Simulation summary

| formula | symmetry | system | theory | remark | mean electron mass [m_e] | experiment |
|---|---|---|---|---|---|---|
| MgGeN2 | R3m | - | r2SCAN | - | 0.15 | - |
| B$_2$AsSb | No. 160 | +0.75% uniaxial strain along [0001] | RPBE | - | 0.31 | - |
| CaCrO$_4$ | No. 141 | - | PBEsol | - | 1.28 | - |
| CdMgTe2 | R3m | - | GLLB-SC | - | 0.14 | - |
| fluorite CdF$_2$ | - | at 2.5 GPa | GLLB-SC | - | 0.47 | CdF2 (Fm-3m) at ambient pressure: electron mass 0.4 m_e |
| Al2PSb | P-4m2 | +1.5% uniaxial strain along [001], other dimensions held | WC | doubtful | 0.27 | - |
| NaNCO | No. 160 | - | LDA | - | 0.61 | - |
| wurtzite CdS | - | at 4.5 GPa | LDA | - | 0.12 | CdS (wurtzite, P63mc) at ambient pressure: electron mass 0.208 m_e |